Sc3SiSe2 in No. 15 was studied in r2SCAN, where its formation energy equals -1.5 eV per atom.